DFT results

Compound  Space group  System  Functional  Remark  Result
Si-I  -  substitutional I dopant (ISi), q = +2, S = 1/2, no scattering by free electrons or holes  PBEsol (partly with r2SCAN force constants) + T-matrix and Boltzmann transport  the same calculation in r2SCAN missed its lab check on dopants that give free carriers; leaves out scattering by the defect's spin or reorientation; rough, as it's largely extrapolated to long waves; from a small supercell, whose images affect the defect strongly  300 K lattice thermal conductivity at a defect density of 1E21 cm-3 15.4 W/mK
a-In–Ga–Zn–O with cation ratio In:Ga:Zn = 2:1:3  -  O atom (bonded to 3 In and 1 Zn; 3.72 Å from the defect) at interstitial H (charge -1; as a hydroxyl; nearest metals Zn at 2.3 Å, Zn at 2.4 Å, Zn at 2.5 Å, Zn at 2.6 Å and In at 2.8 Å)  HSE06 on r2SCAN geometries  such values missed their lab check; a learned potential made the glass; metals trap two of the electrons, and in HSE06 such forms are almost never as stable as charge +1; includes a lasting rearrangement of the glass  ¹⁷O QCC (C_Q) -2.86 MHz
As DB with three Ga back bonds near the HfO2/(110) GaAs interface  -  1.3 Å into the GaAs from interface 1, the upper (110) face of GaAs against HfO2, total charge +1, reaction: As-H + H on an anion → bare As + H2  HSE06 hybrid DFT  one path at one site in one model; an end point may not be fully relaxed; more than one step, with one saddle converged; HSE06 and r2SCAN have different tops; not checked against measurements  forward activation energy 1.82 eV
reaction Al(CH3CH(CH2)CH3)(N(CH3)2)* → Al(N(CH3)2)* + CH3CH(CH2)CH3* on Al-terminated D023-ZrAl3(110)  -  -  optB88-vdW//rev-vdW-DF2  this method puts whole depositions too far uphill  reaction energy with each species adsorbed separately 0.65 eV
a-In–Ga–Zn–O with cation ratio In:Ga:Zn = 1:3:2  -  O atom (bonded to 1 In and 3 Zn; to 1 In and 2 Zn without the defect; 3.41 Å from the defect) at an O vacancy (charge 0; the missing O was bonded to 1 In, 2 Ga and 1 Zn; nearest metals In at 1.6 Å, Ga at 2.0 Å, Zn at 2.1 Å, Ga at 2.2 Å and Zn at 3.6 Å)  r2SCAN meta-GGA  such values missed their lab check; a learned potential made the glass  ¹⁷O QCC (C_Q) -2.52 MHz; quadrupolar asymmetry parameter ηQ 0.41
one magnesium atom adsorbed on a 1T-phase ZrS2 monolayer  -  -  rev-vdW-DF2  the same calculation in r2SCAN+rVV10 missed its lab check on barriers  Ed (hopping, easiest direction) 0.579 eV
bare (111) face of Cu  -  one impact of a neutral 5 eV F atom, incident at 90° to the surface plane, undeflected path 0.71 Å from one Cu and 1.90 Å from a second, both in the topmost layer, target temperature 0 K, depth increasing inward from the highest host atom  r2SCAN molecular dynamics  the total energy wasn't well conserved; one trajectory, not a mean  kinetic energy (KE) of the substrate atoms at a simulation time of 44.3 fs 2.41 eV; kinetic energy (KE) of the substrate atoms at a simulation time of 53.5 fs 1.77 eV; kinetic energy (KE) of the substrate atoms at a simulation time of 159.4 fs 2.70 eV; kinetic energy (KE) of the substrate atoms at a simulation time of 336.9 fs 2.23 eV; kinetic energy (KE) of the substrate atoms at a simulation time of 482.2 fs 1.57 eV; kinetic energy (KE) of the substrate atoms at a simulation time of 686.2 fs 1.69 eV
H-covered AlN(0001)-2×2 with N adatoms  -  neutral Sb atom on N's site, simulation cell of area 1.00 nm²  RPBE//r2SCAN+rVV10  r2SCAN+rVV10 missed its lab check; includes a rearrangement of the surface  segregation energy from the sixth atomic layer to an adatom's place (negative if favourable) -7.58 eV; segregation energy from the sixth atomic layer to the second atomic layer (negative if favourable) -7.67 eV; segregation energy from the sixth atomic layer to the fourth atomic layer (negative if favourable) -0.69 eV
wurtzite Al0.67Sc0.33N co-doped with 4.17% C and 4.17% O on the anion sublattice  -  fully relaxed, one Al32Sc16C2N44O2 SQS, lowest unconstrained polarization switching pathway found for 48 f.u.  r2SCAN+rVV10  -  volume per cation at the transition state 23.19 Å3; axial ratio c/a of the saddle-point configuration 1.489; calculated band-gap energy (at the transition state) 2.41 eV
zb-ZnS(110) with one H2S per outermost Zn, 1/3 dissociated into SH + H  -  N atom (in C5H16NSi, which has no bond to the surface; bonded to H, 2 C and Si; donating an H bond to S) of reacted SiMe3(NMe2) (turned into C5H16NSi (with H from the slab, with no bond to the surface)), surface coverage 0.82 nm⁻²  r2SCAN ΔSCF on r2SCAN+rVV10 geometries  its lab check passed, but had no case like this; the surface is metastable, as it has a lower form; other products may be lower  EB(N 1s) (adsorbate-free surface E_vac = 0, calibrated to one experimental line) 406.32 eV
α-quartz GeO2  P3121  interstitial S, in the lowest form on its migration path  r2SCAN meta-GGA  a rival form or path lies close; not checked against measurements  defect relaxation volume for q = 0 28.6 Å3
reaction Mo((CH3)3CN)2(N(CH3)2)2(g) + 2 SiH4(g) → MoSi2(s) + (CH3)3CNH2(g) + CH3C(CH2)CH3(g) + 2 CH3NCH2(g) + 9/2 H2(g) + 1/2 N2(g)  -  -  ωB97M-V with measured sublimation enthalpies and rev-vdW-DF2's formation energy of the solid  this method missed its lab check  ΔH_rxn(298 K) -1.28 eV